Calculated properties

We ran r2SCAN+U on Co1 Li1 O9 P3 in P212121 (element: Li) and found that its theoretical band gap with all the Li removed is 1.91 eV.